GeSn5N8 [I-4] was studied in r2SCAN (remark: doubtful), where its hole effective mass (harmonic mean over directions) equals 1.684 mₑ.